{"formula": "Ta2Mo3N5", "sg": "P-6m2", "xc": "DFT-LDA", "density of electronic states g(E) within roughly 0.2 eV on either side of the Fermi level [states/eV per atom]": 0.425}